Calculated properties

Task: estimate the hybrid DFT (HSE06) result for niobium on the silicon site in 4H-SiC (4H polytype, charge 0, spin 1/2, on the quasi-cubic site of Si, about C1 symmetry, nucleus: Si with 4 C at 1.86 to 1.90 Å, 3.22 Å from the atom with the most spin) (remark: not fully relaxed; the isotropic part lacks core polarization).
Answer: ²⁹Si isotropic hyperfine coupling constant -36.9 MHz and ²⁹Si anisotropic hyperfine parameter b (with A∥ = a + 2b) -1.64 MHz